At the PBEsol + defect scattering theory level, silicon at the aluminum position (Si_Al) in titanium trialuminide (Al₃Ti) (I4/mmm) (Al site (2b) in the TiAl3-type structure) (remark: not checked against measurements) shows an orientationally averaged specific residual resistivity (dilute limit) of 2.02 μΩ cm per at.%.
According to LAK + defect scattering theory, Sc vacancy in ScAl (Pm-3m) (remark: not checked against measurements) has a residual resistivity per atomic percent in the dilute limit of 13.5 μΩ cm per at.%.
According to PBEsol + defect scattering theory, Ni on Al's site in Al3Nb (I4/mmm) (the 2b Al site, D022 structure) (remark: not checked against measurements; only the initial slope, as a whole at.% may add far less; it's magnetic in only some functionals) has an orientationally averaged specific residual resistivity (dilute limit) of 193 μΩ cm per at.%.
According to PBEsol + defect scattering theory, a vacant titanium site (Va_Ti) in Al₂Ti (Cmmm) (with lattice parameters ordered a < b) (remark: not checked against measurements) has an orientationally averaged specific residual resistivity (dilute limit) of 47.6 μΩ cm per at.%.